rhombohedral Al2SeS in R3m (+2.4% biaxial strain in the (0001) plane, other dimensions held) was studied in PBE+D4, where its calculated direct band gap equals 1.795 eV.

PbFCl-type SrFBr was studied in HSE06@PBE, where its calculated direct band gap equals 6.398 eV.